Simulation summary

| Formula | Symmetry | System | Method | Remark | Result | observed |
|---|---|---|---|---|---|---|
| rock salt ScS | Fm$\bar{3}$m, no. 225 | - | optB88-vdW | - | DOS near E$_{F}$ (about ±0.2 eV) 0.543 states/eV per atom; average v$_{F}$ 7.108 10⁵ m/s; Voigt–Reuss–Hill shear modulus 57.66 GPa; aggregate Young's modulus Y (VRH) 145.9 GPa; C$_{11}$ 251.6 GPa; C$_{12}$ 29.71 GPa | - |
| ZrC | P6$_{3}$/mmc, no. 194 | - | PET-OMat-S (machine-learned potential) | - | B$_{0}$ 168 GPa | ZrC (cubic, Fm-3m): bulk modulus = 223 GPa (polycrystal, 293 K) |
| HgZn$_{2}$S$_{2}$Se | P3m1, no. 156 | - | GGA-PBEsol | - | formation energy -0.53 eV/atom | - |
| Ga$_{2}$SiTe | P3m1, no. 156 | +1% biaxial strain in the (0001) plane | PBE+D3(BJ) | - | strain along the (0001) plane normal -0.322 % | - |
| Fe$_{3}$Co$_{2}$Ni | P$\bar{3}$m1, no. 164 | - | SevenNet-0 (machine-learned potential) | without LO-TO splitting | top zone-centre optical mode 247 cm⁻¹ | - |
| ordered In$_{0.5}$Al$_{0.5}$N | P3m1, no. 156 | +2% biaxial strain in the (0001) plane | LDA | - | volume per atom 13.0 Å^3/atom | - |
| BaSrHf2O6 | P4/mmm | +1% biaxial strain in the (100) plane | GGA-PBEsol | - | volume per atom 14.3 Å^3/atom | - |
| ordered Sn$_{0.5}$Si$_{0.5}$O$_{2}$ | P2, no. 3 | - | MS2 | doubtful | harmonic average of the effective mass of holes over crystal directions 3.323 m_e | - |
| SnPbSeTe | P4/mmm, no. 123 | +3% uniaxial strain along [001], other dimensions held | rev-vdW-DF2 | - | E(ε) − E(0) 8.959 meV/atom; σ (uniaxial, tension positive) 2.785 GPa | - |
| Nd2Os5Co12 | R-3m | - | GGA-PBE | - | volume per atom 14.1 Å^3/atom | - |
| ordered Sn$_{0.5}$Ge$_{0.5}$Se | Pmc2$_{1}$, no. 26 | -4.5% uniaxial strain along [100] | r²SCAN+rVV10 | without LO-TO splitting | top zone-centre optical mode 229 cm⁻¹ | - |
| TiPtPd$_{2}$Si$_{4}$ | Pm, no. 6 | -2% uniaxial strain along [010] | GGA-PBEsol | - | maximum first-shell Si–neighbour separation r$_{max}$ 2.694 Å; average Poisson strain 0.766 % | - |